At the derived from perturbation theory for the dielectric response (r2SCAN) level, O5V2 [Pbcm] shows a largest principal Born effective charge of V of 8.28 e and a largest principal refractive index of 3.08.